DFT results

A15 Nb3Al | PBEsol+DMFT | largest long-lived d-shell local moment in the paramagnetic state 0.176 μ_B | largest instantaneous d-electron local moment 1.744 μ_B
Sn3Te4 (R-3m, no. 166), neutral Ne at an interstitial site (Ne(i)), supercell size: 28 atoms, chemical potential limit: Sn-rich | rVV10 | ΔEf 0.63 eV
Mg5Zr4 (I4/mmm) | LDA (remark: doubtful: it includes the strain energy of another functional's geometry) | formation energy from the elements 0.03 eV/atom
ScO(11-20) slab (R-3m, no. 166), thickness t = 13.1 Å | r²SCAN+D3(BJ) | vacuum work function 2.67 eV
MgSiO3 post-perovskite(110) slab, thickness t = 7.7 Å | HSE06 | mean nearest-neighbour distance 1.755 Å | extent of the slab's atomic coordinates along the surface normal 7.019 Å | minimum nearest-neighbour distance 1.661 Å
Zr3NbBi (C2/m, no. 12) | r²SCAN+SOC (remark: doubtful: it includes the strain energy of another functional's geometry) | formation energy from the elements -0.16 eV/atom
SrCaTi2O6 (I-42m, no. 121) | evGW0@r²SCAN | calculated largest spacing between adjacent energy levels near the Fermi level 3.744 eV | calculated E_gap (HOMO-LUMO) 3.744 eV
Fe6AlGaSi4 (P6/mmm, no. 191) | HISS | magnetic moment per atom 1.05 μB per atom
MnAu2Ag6 (C2/m, no. 12) | LDA (remark: doubtful) | spin polarisation in the vicinity of the Fermi level -22.17 %
Hf3Ge2 (P4/mbm, no. 127) | r²SCAN+SOC | electronic density of states near the Fermi level (within about 0.4 eV) 0.609 states/eV per atom
RbHgBiBr6 (P312), neutral F interstitial, 27-atom cell, from the pure elements | PBEsol | ΔEf -1.32 eV
HfTi2Te6 (P-31m), sheet, 1 layer | SCAN+rVV10 (remark: doubtful) | electronic density of states near the Fermi level (within about 0.2 eV) 0.439 states/eV per atom
Pb7Ge5O16 (Pm) | mBEEF (remark: doubtful: it includes the strain energy of another functional's geometry) | mixing energy relative to Pb3O4 and Ge3O4 in the P42/mbc structure 154.1 meV per atom
Mn4FeAl5 (P4/mmm, no. 123) | MACE-MPA-0 (machine-learned potential) (remark: without LO-TO splitting) | highest-frequency Γ mode without LO–TO splitting 329 1/cm
LaFeAl11 (P-1, no. 2), neutral Al vacancy (V(Al)) (next to 8 Al and 1 Fe), supercell of 26 atoms | WC | electronic density of states near the Fermi level (within about 0.4 eV) 0.467 states/eV per atom
Co3PtPd2 (P3m1, no. 156) | MACE-MPA-0 (machine-learned potential) | K0 196 GPa
scheelite-type GdVO4(001) slab, thickness t = 8.5 Å | BEEF-vdW | magnetic moment per atom 1.17 μB per atom
FeN2 (Pnnm), (010) surface, 9.1 Å film | r2SCAN | magnetic moment per atom 0.60 μB per atom
HgAs2 (P-3m1, no. 164) | PET-OMAD-S+D3(BJ) (machine-learned potential) (remark: without LO-TO splitting) | highest-frequency Γ mode without LO–TO splitting 229 1/cm
Sc3Ru2Ir (P4/mmm, no. 123) | TM | electronic density of states near the Fermi level (within about 0.4 eV) 0.694 states/eV per atom
Sc8TaSbS4 (Amm2, no. 38) | OFR2 | electronic density of states near the Fermi level (within about 0.4 eV) 0.717 states/eV per atom
NiGe4 (P4/nbm) | r2SCAN (remark: doubtful; without LO-TO splitting) | highest-frequency Γ mode without LO–TO splitting 228 1/cm
Zn4O3S(100) slab (I-42m, no. 121), thickness t = 11.9 Å | HSE06 | electron affinity 3.95 eV
InGa4AsSb4 (Cm), neutral Ga vacancy (site 2 of 4), 30-atom cell, from the pure elements | PBEsol (remark: doubtful) | ΔEf 1.86 eV